{"formula": "V7Ni", "sg": "Im-3m", "xc": "r²SCAN+rVV10", "computed energy gap [eV]": 0.00}